Task: estimate the HSE06 result for CdZn3S3Te in P3m1 (remark: without LO-TO splitting).
Answer: top optical phonon 332 cm-1

Q: What does MACE-MPA-0 (machine-learned potential) give for B3N2P in Imm2 (+3.6% biaxial strain in the (100) plane, other dimensions held) (remark: without LO-TO splitting)?
A: The top optical phonon is 693 cm-1.

Task: estimate the HSE06 result for 4H-metallic silver in P63/mmc (remark: without LO-TO splitting).
Answer: top optical phonon 151 cm-1

Q: What does r2SCAN give for Ca2BiBr in R-3m (+2% strain applied along the [0001] axis) (remark: without LO-TO splitting)?
A: The top optical phonon is 201 cm-1.

Q: What does HSE06 give for ZnHgSe2 in P3m1 (remark: without LO-TO splitting)?
A: The top optical phonon is 221 cm-1.

Q: What does r2SCAN give for Ba5V4O15 in P-3m1 (on the lattice of Ba5Nb4O15) (remark: without LO-TO splitting)?
A: The top optical phonon is 872 cm-1.

Q: What does MACE-MPA-0 (machine-learned potential) give for SrZrSb in I4/mmm (remark: without LO-TO splitting)?
A: The top optical phonon is 139 cm-1.

Q: What does PBEsol give for In2Al2PAs3 in P3m1 (-2.4% biaxial strain parallel to (10-10)) (remark: without LO-TO splitting)?
A: The top optical phonon is 438 cm-1.

Task: estimate the PBEsol result for InCu5Sn2 in Amm2 (remark: without LO-TO splitting).
Answer: top optical phonon 208 cm-1

Task: estimate the PBEsol result for ZrMoN2 in P-6m2 (remark: without LO-TO splitting).
Answer: top optical phonon 542 cm-1

Q: What does r2SCAN give for Na3Li2I5 in Imm2 (remark: without LO-TO splitting)?
A: The top optical phonon is 327 cm-1.

Q: What does r2SCAN give for Y4Au3Li in P4/mmm (+2.4% biaxial strain in the (001) plane) (remark: without LO-TO splitting)?
A: The top optical phonon is 318 cm-1.

Q: What does r2SCAN give for KLu2NbO6 in C2/m (remark: without LO-TO splitting)?
A: The top optical phonon is 800 cm-1.

Q: What does HSE06 give for ScSnTe in P4/nmm (-0.5% biaxial strain parallel to (001)) (remark: doubtful: the cell may not be fully relaxed; without LO-TO splitting)?
A: The top optical phonon is 199 cm-1.

Q: What does PBEsol give for MgCdSi2P4 in I-4 (+1.2% biaxial strain parallel to (001)) (remark: without LO-TO splitting)?
A: The top optical phonon is 475 cm-1.

Task: estimate the LDA result for Ir2ZnGa in P4/mmm (remark: without LO-TO splitting).
Answer: top optical phonon 264 cm-1

Q: What does AM05 give for Al3Co2 in P-3m1 (remark: without LO-TO splitting)?
A: The top optical phonon is 402 cm-1.

Task: estimate the PBEsol result for Mg2TiGeSe6 in R3 (remark: without LO-TO splitting).
Answer: top optical phonon 267 cm-1

Q: What does vdW-DF3-opt2 give for Cs3Au2Br in Immm (under an applied pressure of 3 GPa) (remark: without LO-TO splitting)?
A: The top optical phonon is 124 cm-1.

Task: estimate the HSE06+D3(BJ) result for CsTaOBrCl3 in P1 (remark: without LO-TO splitting).
Answer: top optical phonon 646 cm-1

Q: What does r2SCAN give for RbKPdBr4 in Pmmm (shear strain of +2.25% between the [001] and [100] directions) (remark: without LO-TO splitting)?
A: The top optical phonon is 245 cm-1.

Task: estimate the r2SCAN result for CaSnN2 in I-42d (remark: without LO-TO splitting).
Answer: top optical phonon 666 cm-1

Task: estimate the r2SCAN result for LaBi2O4Br in P4/mmm (-0.8% strain applied along the [100] axis) (remark: without LO-TO splitting).
Answer: top optical phonon 513 cm-1

Task: estimate the PBEsol result for TiTaNb2W4 in C2/m (remark: without LO-TO splitting).
Answer: top optical phonon 285 cm-1

Q: What does vdW-DF2 give for IrRhHgGa in F-43m (remark: without LO-TO splitting)?
A: The top optical phonon is 153 cm-1.

Task: estimate the r2SCAN result for MgBeZn2S4 in P3m1 (remark: without LO-TO splitting).
Answer: top optical phonon 588 cm-1

Task: estimate the PET-MAD-S 1.6 (machine-learned potential) result for α′-Ag3In in Pm-3m (remark: without LO-TO splitting).
Answer: top optical phonon 145 cm-1

Q: What does MACE-MPA-0 (machine-learned potential) give for Sc3SeP2 in Immm (remark: without LO-TO splitting)?
A: The top optical phonon is 312 cm-1.

Q: What does r2SCAN give for Cr2AlB in P63/mmc (-0.8% strain applied along the [11-20] axis) (remark: without LO-TO splitting)?
A: The top optical phonon is 724 cm-1.

Task: estimate the LDA result for Y2ZnIn in Fm-3m (+1.5% biaxial strain in the (110) plane) (remark: without LO-TO splitting).
Answer: top optical phonon 161 cm-1

Task: estimate the r2SCAN result for Hf3Mg2 in R-3m (remark: without LO-TO splitting).
Answer: top optical phonon 307 cm-1

Q: What does PBEsol give for MgInGa4S8 in F-43m (-3% strain applied along the [111] axis) (remark: without LO-TO splitting)?
A: The top optical phonon is 381 cm-1.